Simulation summary

- (101) face of alpha-cristobalite (SiO₂) bearing 4.9 fluorine atoms per square nanometer, C atom (bonded to 3 H and N; one of 2 alike) of intact adsorbed HNMe2, coverage 0.61 per nm²: r²SCAN ΔSCF on r²SCAN+rVV10 geometries (remark: its lab check passed, but had no case like this) C 1s core-electron binding energy (CEBE) from the adsorbate-free substrate's vacuum level on a scale anchored to one measured line 292.35 eV